{"formula": "tetragonal ScNb2Al", "sg": "P4/mmm", "xc": "r²SCAN", "ωp [eV]": 3.47, "RMS Fermi velocity [×10⁵ m/s]": 3.84, "figure of merit ρ0λ [×10⁻¹⁶ Ω m²]": 17.1, "minimum plasma energy ħω_p [eV]": 3.32, "plasma frequency along the direction where it is highest [eV]": 3.76, "ρ × λ (best axis) [×10⁻¹⁶ Ω m²]": 15.2}
{"formula": "tetragonal Sc2IrPd3Ge4", "sg": "P-4m2", "xc": "r²SCAN", "ωp [eV]": 4.04, "RMS Fermi velocity [×10⁵ m/s]": 4.57, "figure of merit ρ0λ [×10⁻¹⁶ Ω m²]": 15.4, "minimum plasma energy ħω_p [eV]": 3.85, "plasma frequency along the direction where it is highest [eV]": 4.13, "ρ × λ (best axis) [×10⁻¹⁶ Ω m²]": 15.2}